With r2SCAN, we obtain for a beryllium interstitial defect in AlTi2N (P63/mmc, No. 194) (remark: not checked against measurements) a dissolution energy of Be, referenced to bulk Be of 1.03 eV. With B3LYP-D4/C-PCM, we obtain for the second intermediate in the aqueous cleavage of the B-O bond of B(OH)2-OSi(OH)3 (a cluster model of borosilicate glass) by acid hydrolysis with H3O⁺ (4 further explicit waters, etchant at 1 mol/L, associative path; at this point: adduct) a boron–oxygen separation along the bond to the leaving group of 1.562 Å. Calculations on the reactant complex of the gas-phase abstraction Ru(Me-amd)2(CO)2 + OH → Ru(CH3NC(CH2)NCH3)(Me-amd)(CO)2 + H2O (doublet; Me-amd: N,N'-dimethylacetamidinate) with ωB97X-D3(BJ) yield an entropy with respect to the infinitely separated reactants (298 K, 1 bar) of -133.3 J/(mol K), a length of the additional N-O bond between the two reactants of 2.28 Å, a Mayer bond order (MBO) of the additional N–O bond linking the reactants of 0.27, a Hirshfeld group charge Q of the atoms originating from the first reactant of 0.16 e and an excess of spin-up over spin-down electrons on the first reactant's atoms of 0.26. With rev-vdW-DF2, we obtain for SiCl4 at Si-terminated MoSi2(112) (tetragonal polymorph) precovered by 1.8 C6H6 per nm² (cell cross-section 1.65 nm^2) a q_ads (Bader) of -0.04 e, an adsorbate-induced work function change of -0.03 eV and a highest-frequency harmonic mode of the adsorbate of 592 1/cm. Calculations on the gas-phase EI fragmentation pathway TiCl4(OH2) + e⁻ → [TiCl4]⁺ + H2O + 2e⁻ with CCSD(T)//ωB97X-D3(BJ) (remark: not checked against measurements; some of this molecule's thresholds have a large triples correction) yield a thermodynamic threshold energy at 0 K of 11.69 eV. With r2SCAN ΔSCF on r2SCAN+rVV10 geometries, we obtain for a surface Ta atom (bonded to H and 10 Ta, and to N of the adsorbate; level with the adsorbate-free surface's top heavy atom) beside the adsorbed product of the step NH3 → NH2* + H* (NH3 dissociates at a bond to H) on adsorbate-free Ta(110) (0.81 nm⁻² coverage) (remark: the product may have lower forms) a Ta 4f7/2 BE (vs. E_F, one-point calibration to experiment) of 22.15 eV, a ΔE_B(Ta 4f7/2) relative to the substrate line of 0.59 eV, an initial-state contribution to the substrate-referenced tantalum 4f7/2 binding-energy shift of 0.67 eV and a screening component of the substrate-referenced tantalum 4f7/2 binding-energy shift of -0.08 eV. With HSE06-D3//r2SCAN+rVV10, we obtain for HCOOH adsorbed on GaN(0001) with NH2 on 3/4 of the top Ga atoms and NH3 on the remaining 1/4 (coverage 0.95 per nm², reacted: split into CHO2 (unbound) and H (on N), 1 O-H bond opened) (remark: not checked against measurements; the slab has an unscreened polarization field; other products may be lower) a reactive adsorption energy relative to the gas-phase molecule (negative = exothermic) of -0.86 eV. Calculations on Mn on the Ni site at the coincidence interface between NiAl(110) and Si-terminated 3C-SiC(111) (solute coverage 1 atom per 1.16 nm², 10:14 coincidence cell, 10.9° rotation, SiC strained 1.4% and -0.6%) with r2SCAN (remark: not checked against measurements; an idealized interface, with no sites tried inside the SiC; may not be fully relaxed; includes a transfer of charge that parted faces wouldn't have) yield an E_seg at the SiC fracture surface vs. a bulk NiAl substitutional site (negative = bound) of -0.28 eV. With PBEsol, we obtain for Mg/Ti co-doped zinc-blende Al0.67Sc0.33N (4.17% Mg and 4.17% Ti, as fractions of cation sites) (fully relaxed, single Al28Sc16Ti2Mg2N48 SQS) (remark: not checked against measurements) a cell length a of 4.554 Å. Calculations on a native zirconium interstitial in monoclinic zirconium oxide (spin state with total moment 0 μB for defect charge +2 and 1 μB for defect charge +1) with HISS + one-dimensional multiphonon theory with HSE06 coupling (remark: a lower electronic state was found; near or past the s-wave limit, so it only shows fast capture; such values missed their lab check badly, and real capture can be far faster) yield a direct multiphonon electron capture cross-section at room temperature, charge state +2 of 2.3e-14 cm². With DD-PBE0 on HSE06 geometries, we obtain for Si on Hf's site next to a vacancy of O in HfSiO4 (I41/amd) (charge +1, spin 1/2, about Cs symmetry, nucleus: O with 1 Si at 1.63 Å and 2 Hf at 2.09 to 2.31 Å, 3.27 Å from the atom with the most spin, mean of 2 alike) (remark: this charge is never the stable one; the sign means little, as η is near 1) a ¹⁷O quadrupolar coupling constant C_Q of -2.93 MHz. Calculations on ZrO2:Eu (Pca2₁, 6.25% cation-site substitution, 1.56% of O sites vacant for charge balance) (fully relaxed, single Zr30Eu2O63 SQS) with r2SCAN+rVV10 yield a one third of the trace of the static dielectric tensor at fixed strain of 27.2, a clamped static relative permittivity along a (long axis) of 21.3, a static dielectric constant along b at fixed strain of 27.2 and a static relative permittivity ε_r along the polar c-axis at constant strain of 32.9. With HSE06, we obtain for a complex of a sodium interstitial defect and aluminum incorporated on the silicon sublattice in low quartz (silicon dioxide) (charge -1, spin 1/2, about C1 symmetry, nucleus: Si with 4 O at 1.65 to 1.78 Å, with the most spin) (remark: this charge is never the stable one; the isotropic part lacks core polarization) a ²⁹Si principal hyperfine coupling constant (smallest in magnitude) of -1008 MHz, a ²⁹Si principal hyperfine coupling constant (intermediate in magnitude) of -1017 MHz and a ²⁹Si principal hyperfine coupling constant of largest magnitude of -1139 MHz. With r2SCAN+rVV10, we obtain for the ligand transfer F* + Zn(CH3)2 → CH3* + ZnF(CH3), which hands CH3 to a top Ga atom (originally bonded to 3 F and 2 O) on fluorinated β-Ga2O3(010) with 11.6×10¹⁴ F/cm² (1.37 nm^2 surface supercell) (remark: this method missed its lab check on barriers; no saddle was found; the product has a lower form; the surface is metastable, as it has a lower form) an overall energy barrier, desorption included (largest energy rise from any state to any later state) of 2.41 eV. Calculations on the reaction Co(tmeda)Cl2* → CoCl2* + tmeda* on Si-terminated CoSi2(111) (tmeda: tetramethylethylenediamine) with harmonic transition-state theory on rev-vdW-DF2 (remark: this method missed its lab check on barriers; a lower minimum than the products' lies just after the saddle) yield a log10 of the reverse reaction rate per site in s⁻¹ at unit coverages and 300 °C of 1.8. With r2SCAN, we obtain for oxygen vacancy near the a-ZrO2/a-Al2O3 interface (in the amorphous Al2O3, 1.9 Å away from interface 1) (remark: one site in one model; shallow levels aren't counted; includes a wider rearrangement of the stack; a lower structure may be missing) a thermodynamically stable charge state with E_F at the valence band maximum of amorphous ZrO2 of 2 e and a most stable charge state when E_F lies at the CBM of a-ZrO2 of 0.00 e. With PBE0-D3(BJ) on r2SCAN+rVV10 geometries, we obtain for the reaction Si-O + H2 → Si-H + H-O of one molecule with one Si-O bond in vitreous Si4O5N2 (at one 1.65 Å bond selected for low transition-state and product energies, attacked Si coordinated by 2 O and 2 N, leaving O by 2 Si, Si–O–Si angle 91°) (remark: the same calculation in r2SCAN+rVV10 missed its lab check on reaction energies; a learned potential made the glass) a ΔE_rxn (vs. free molecule + empty glass, negative = favourable) of -0.34 eV. Calculations on a surface As atom (bonded to 3 Ga and As; 0.2 Å below the adsorbate-free surface's top heavy atom) beside reacted N2O (split into N2 (with no bond to the surface) and O (on Ga)) on pristine GaAs (110) facet (0.74 nm⁻² coverage) with PBEsol ΔSCF on r2SCAN+rVV10 geometries (remark: its lab check passed, but had no case like this; other products may be lower) yield a ΔE_B(As 3d5/2) relative to the substrate line of 0.46 eV. Calculations on bulk InP (F-43m) in which 1.56% of the indium sites are occupied by mercury (impurity density 3.1×10²⁰ cm⁻³) (neutral dopant repeated periodically, cell clamped at the dopant-free r2SCAN+rVV10 lattice, SO coupling ignored) with r2SCAN (remark: not checked against measurements) yield a shift of the valence band maximum on doping, referenced to the host atomic cores of 0.079 eV, a spectral weight retained by the valence band edge of 90 %, a projection of the VBM state onto Hg of 3.4 %, an E_C(doped) − E_C(undoped) with the host cores aligned of 0.018 eV, a fraction of spectral weight preserved at the conduction band edge of 100 % and a percentage contribution of mercury to the conduction band minimum (CBM) of 0.5 %. Calculations on a surface N atom (bonded to 2 H, and to C of the adsorbate; donating an H bond to O; 1.7 Å above the adsorbate-free surface's top heavy atom) beside reacted W(CO)6 (turned into C6H2NO6W (with NH2 from the slab, on Hf)) on aminated (001) surface of monoclinic HfO2 with 3.8 bridging NH2 and 3.8 bridging OH groups per nm² (0.95 nm⁻² coverage) with r2SCAN+rVV10 (remark: the surface is metastable, as it has a lower form; other products may be lower) yield a shortest N–H bond length of 1.00 Å, a d_max(N–H) of 1.02 Å, a surface–adsorbate N–C bond length of 1.33 Å and a H···A contact length of the donated hydrogen bond (A = O) of 1.99 Å. Calculations on HCO adsorbed on the (0001) surface of Ru precovered with 3.1 Me-amd per nm² (1.59 nm² cell, Me-amd: N,N'-dimethylacetamidinate) with r2SCAN+rVV10//rev-vdW-DF2 (remark: the same calculation in rev-vdW-DF2 missed its lab check on clean surfaces; an adsorbed state may be short-lived; the clean surface's cell may differ in width) yield a weakening of adsorption relative to the clean surface (positive if weaker) of 0.15 eV. Calculations on HfO2:Nd (Pca2₁, 6.25% cation-site substitution, 1.56% of O sites vacant for charge balance) (Hf30Nd2O63 SQS supercell, one configuration, matched to the polar phase's (111) plane at 0% biaxial strain, own lowest-energy orientation) with LDA (remark: not checked against measurements) yield a shortest pseudocubic lattice parameter of 5.002 Å, a median of the three pseudocubic lattice parameters of 5.041 Å and a long-axis lattice parameter of the pseudocubic cell of 5.201 Å. With r2SCAN+rVV10, we obtain for the band of the C-H stretch of CH3 bonded to two Rh (the higher in wavenumber of 2 such; one mode per cell) at the reacting site after the step AlMe3 → AlMe2* + Me* on adsorbate-free Rh(111) (supercell cross-section 1.0 nm²) (remark: the product may have lower forms) an average length of the stretching bonds of 1.097 Å and a bond-projected interatomic force constant in Cartesian coordinates of 29.3 eV/Å². Calculations on the etch step F(g) → F (on its neighbour Ge), with none of the surface's bonds parted (the first reaction of F• near the Ge-Ge back bond of (*Ge)(*Si)GeF2; once the site has reacted with 1 F2) on (100)-(2×1) Si0.5Ge0.5 with one F on each dimer atom (near the site: one Ge atom starts bonded to Si at 2.37, Ge at 2.43, Ge at 2.44, Ge at 2.45 Å, 1.22 nm² cell) with rev-vdW-DF2//r2SCAN+rVV10 (remark: not checked against measurements; its electronic state is in doubt; one random arrangement of the alloy) yield a reaction energy from the separated reactants to the product of -3.12 eV.